r2SCAN run on tetragonal Ag2La5Sb (I4/mcm), 121Sb Mössbauer spectrum finished: chemical isomer shift of antimony with respect to InSb = 1.40 mm/s, quadrupole coupling eQV_zz at the Sb site = 4.20 mm/s, principal EFG component Vzz at the Sb site = -9.57 ×10²¹ V/m², EFG asymmetry (Sb) = 0.00
r²SCAN+rVV10 run on CdSnSbAs (Cc), 121Sb Mössbauer spectrum finished: chemical isomer shift of antimony with respect to InSb = -0.06 mm/s